Calculated properties

- InFe5 (P-3m1): PET-OMat-S (machine-learned potential) elastic stiffness constant C44 51.26 GPa, ν_VRH 0.326, longitudinal acoustic velocity (polycrystalline average) 4.791 km/s, polycrystalline transverse sound velocity 2.437 km/s, elastic-constant Debye temperature T_D 345.1 K
- AlInCu2Ag2Ti2 (P-4m2): PET-OMat-S (machine-learned potential) elastic stiffness constant C44 67.97 GPa, ν_VRH 0.363, longitudinal acoustic velocity (polycrystalline average) 4.614 km/s, polycrystalline transverse sound velocity 2.140 km/s, elastic-constant Debye temperature T_D 284.4 K
- OsPdP (F-43m): HSE06 elastic stiffness constant C44 71.84 GPa, ν_VRH 0.317, longitudinal acoustic velocity (polycrystalline average) 5.679 km/s, polycrystalline transverse sound velocity 2.940 km/s, elastic-constant Debye temperature T_D 404.4 K
- Cs4KCuO2S (P4/mmm): MACE-MPA-0+D3(BJ) (machine-learned potential) elastic stiffness constant C44 5.09 GPa, ν_VRH 0.328, longitudinal acoustic velocity (polycrystalline average) 3.075 km/s, polycrystalline transverse sound velocity 1.555 km/s, elastic-constant Debye temperature T_D 161.2 K
- Ir2LaSrP2 (P-3m1): PET-MAD-S 1.6 (machine-learned potential) elastic stiffness constant C44 26.54 GPa, ν_VRH 0.358, longitudinal acoustic velocity (polycrystalline average) 4.027 km/s, polycrystalline transverse sound velocity 1.894 km/s, elastic-constant Debye temperature T_D 228.2 K
- WB4 (P6_3/mmc): PET-OMAD-S (machine-learned potential) elastic stiffness constant C44 152.4 GPa, ν_VRH 0.228, longitudinal acoustic velocity (polycrystalline average) 7.439 km/s, polycrystalline transverse sound velocity 4.417 km/s, elastic-constant Debye temperature T_D 722.6 K
- CoMgSb (F-43m): PBEsol elastic stiffness constant C44 45.51 GPa, direction-averaged Drude plasma frequency 5.415 eV, directionally averaged resistivity–mean free path product 8.328 10⁻¹⁶ Ω m², ν_VRH 0.289, longitudinal acoustic velocity (polycrystalline average) 5.061 km/s, polycrystalline transverse sound velocity 2.755 km/s
- MgCd5S4Se2 (P-3m1): PET-OMAD-S (machine-learned potential) elastic stiffness constant C44 38.31 GPa, ν_VRH 0.295, longitudinal acoustic velocity (polycrystalline average) 4.486 km/s, polycrystalline transverse sound velocity 2.419 km/s, elastic-constant Debye temperature T_D 295.1 K
- AgNi2Co (R-3m): EAM (force field) elastic stiffness constant C44 31.98 GPa, ν_VRH 0.356, longitudinal acoustic velocity (polycrystalline average) 4.470 km/s, polycrystalline transverse sound velocity 2.115 km/s, elastic-constant Debye temperature T_D 302.1 K
- Ba2NaSbO (P4/mmm): PBEsol elastic stiffness constant C44 33.79 GPa, ν_VRH 0.222, longitudinal acoustic velocity (polycrystalline average) 3.976 km/s, polycrystalline transverse sound velocity 2.376 km/s, elastic-constant Debye temperature T_D 258.8 K
- PbHgCu2S4 (I-42m): PET-OMAD-S (machine-learned potential) elastic stiffness constant C44 27.33 GPa, ν_VRH 0.362, longitudinal acoustic velocity (polycrystalline average) 3.783 km/s, polycrystalline transverse sound velocity 1.760 km/s, elastic-constant Debye temperature T_D 211.9 K
- CdNi2Pt3 (P4/mmm): r²SCAN (remark: doubtful) elastic stiffness constant C44 89.89 GPa, ν_VRH 0.338, longitudinal acoustic velocity (polycrystalline average) 4.377 km/s, polycrystalline transverse sound velocity 2.164 km/s, elastic-constant Debye temperature T_D 297.4 K